Formula & Space group & Theory & Result \\
\hline
orthorhombic Cs$_{2}$PtTe$_{2}$ & Immm, #71 & r²SCAN+rVV10 & distance between the nearest platinum and tellurium atoms 2.66 angstrom; distance between the nearest cesium and tellurium atoms 3.78 angstrom \\
rhombohedral Ca$_{3}$Ni$_{7}$Pd$_{2}$ & R$\bar{3}$m, #166 & r²SCAN & net magnetic moment μ 0.23 Bohr magnetons per atom \\
Ca2AlVO6 & P21/c & HSE06 & calculated band gap 2.99 eV \\
In7Ga2Sn2 & C2/m & r²SCAN & mean Bader basin volume V$_{Bader}$ of In 25.9 Å³; mean Bader basin volume V$_{Bader}$ of Ga 21.8 Å³; mean Bader basin volume V$_{Bader}$ of Sn 27.5 Å³ \\
tetragonal Na$_{2}$TlInSe$_{4}$ & I$\bar{4}$, #82 & HSE06 & calculated band gap 1.85 eV \\
cubic CrAl$_{7}$ & Fm$\bar{3}$m, #225 & r²SCAN & net magnetic moment μ 0.44 Bohr magnetons per atom \\
triclinic MnPt$_{3}$Ge & P$\bar{1}$, #2 & r²SCAN & plasma frequency 3.64 eV; root-mean-square Fermi velocity 5.37 ×10⁵ m/s; ρ·λ 20.8 ×10⁻¹⁶ Ω m²; lowest plasma frequency ω$_{p}$ 2.95 eV; maximum plasma energy ħω_p 4.11 eV; best-axis ρλ 16.5 ×10⁻¹⁶ Ω m² \\
trigonal Ba$_{3}$CrSb$_{2}$O$_{9}$ & P$\bar{3}$m1, #164 & r²SCAN+U & mean atoms-in-molecules (AIM) charge on Ba 1.59 e; mean atoms-in-molecules (AIM) charge on Cr 1.83 e; mean atoms-in-molecules (AIM) charge on Sb 2.79 e; mean atoms-in-molecules (AIM) charge on O -1.35 e \\
monoclinic Na$_{2}$Sn$_{2}$S$_{3}$ & Cm, #8 & r²SCAN+rVV10 shifted to the HSE06 gap & calculated optical absorption onset relative to E$_{g}$ 0.15 eV; optical absorption edge at 10 μm⁻¹ (direct transitions only) 2.67 eV; α at 589 nm (direct transitions only) 1.8 per μm; ideal solar cell efficiency η (thickness L = 0.5 μm, direct absorption) 19.1 % \\
orthorhombic Cu$_{6}$AlGe & Pmm2, #25 & r²SCAN & stiffness matrix element C$_{44}$ 51.5 GPa; stiffness matrix element C$_{55}$ 58.0 GPa; stiffness matrix element C$_{66}$ 57.2 GPa \\
tetragonal Ag$_{3}$Au$_{4}$Ga & I4/mmm, #139 & r²SCAN & mean Bader basin volume V$_{Bader}$ of Ag 15.8 Å³; mean Bader basin volume V$_{Bader}$ of Au 19.2 Å³; mean Bader basin volume V$_{Bader}$ of Ga 13.4 Å³ \\
triclinic Cs$_{2}$(C$_{6}$HO$_{4}$Cl$_{2}$)$_{2}$(C$_{6}$H$_{2}$O$_{4}$Cl$_{2}$)·6H$_{2}$O & P$\bar{1}$, #2 & r²SCAN+rVV10 & number of electrons in occupied 5p states per Cs atom 6.0; normalized first moment of the occupied Cs 5p projected density of states about the VBM -6.67 eV; number of electrons in occupied 1s states per H atom 0.4; normalized first moment of the occupied H 1s projected density of states about the VBM -8.01 eV; number of electrons in occupied 2p states per C atom 2.2; normalized first moment of the occupied C 2p projected density of states about the VBM -6.00 eV \\